Simulation summary

W₃Ta₅ [Im3̄m, #229], spin polarization neglected by r2SCAN+rVV10 -> enthalpy of formation -0.1 eV/atom
BaIrO3 [C2/c] by r2SCAN+rVV10 -> enthalpy of formation -1.9 eV/atom
FePrGe₃ [I4mm, #107] by DFT (r2SCAN) -> enthalpy of formation -0.4 eV/atom
Zn₁₅Ag₂K₂ [R3̄m, #166] by DFT (r2SCAN) -> enthalpy of formation 0.0 eV/atom